## amorphous HfO2 with 6.7 OH per nm², reaction OctPO3H2* → OctPO3H2 at a full inhibitor layer of octylphosphonic acid (bound by OctPO3H2 + OH* → PC8H17O3* + H* + H2O; 5.0 per nm²), 1.19 nm² cell
rev-vdW-DF2//r2SCAN+rVV10 results
remark: r2SCAN+rVV10 missed its lab check on layers' densities and losses; from a constrained structure, not a true saddle; one patch of a glass that a learned potential made
activation barrier: 0.30 eV